First-principles data

According to LDA, a two-dimensional (2D) nanosheet of epsilon-indium monoselenide (P-6m2) (2 monolayers) has an IP of 5.85 eV.

At the LDA level, a neutral niobium-on-titanium antisite in Al6NbTi (Cmmm) (48-atom supercell, elemental reference states) (remark: doubtful: it includes the strain energy of another functional's geometry) shows an E_form of -0.08 eV.

At the PBE+D3(BJ) level, a neutral Si-on-C antisite (site 2 of 5) in 15R-SiC (R3m) (40-atom cell, C-rich) (remark: doubtful: it includes the strain energy of another functional's geometry) shows an E_form of 5.12 eV.

At the r2SCAN level, carbon-site phosphorus (next to 1 Si) in HfSiC2 (P3m1) (1 in every 16 substituted) shows a substitutional energy of 1.99 eV.

At the r2SCAN+rVV10 level, a (11-20) film of MgZnO2 (about 8 Å thick ({110} on the underlying cubic axes), with Sn for the outermost Mg) shows an E_vac − E_CBM of 3.43 eV.

At the PBE level, the (100) surface of Si2C (Imm2) (8.1 Å film) shows an E_vac − E_CBM of 5.02 eV.

According to HSE06, a (100)-oriented SiSn surface (Pmm2) (10.7 Å layer with hydrogen surface passivation) has a calculated minimum direct energy gap of 1.490 eV.

At the PBEsol level, HgPbSn2SeTe3 (Amm2) shows a volumetric mass density of 7.590 g/cm^3, an average nearest-neighbor distance ⟨dNN⟩ of 2.882 Å, a unit-cell edge length a of 4.470 Å, a b-axis length of 11.96 Å, a lattice parameter c of 9.061 Å and a mean interatomic distance between lead and its 2 nearest neighbouring atoms of 2.917 Å.

According to optB88-vdW, a (001)-oriented Ti4ZrN5 surface (Immm) (22.8 Å thick film) has an electronic density of states near the Fermi level (within about 0.2 eV) of 0.456 states/eV per atom.

At the PBEsol level, tantalum-site tungsten (6-fold site) in AlTa3C2 (P6_3/mmc) (with 16.7% tungsten) shows an electronic density of states near the Fermi level (within about 0.4 eV) of 0.309 states/eV per atom.

According to r2SCAN+D3(BJ), a neutral Se vacancy (site 3 of 4) in WMoS2Se2 (P3m1) (36-atom cell, from the pure elements) has an E_form of 2.93 eV.

At the MS2 level, a neutral tantalum-site vacancy (site 1 of 3) in Ta2HfC3 (P-3m1) (48-atom supercell, elemental reference states) (remark: doubtful: it includes the strain energy of another functional's geometry) shows an E_form of 5.63 eV.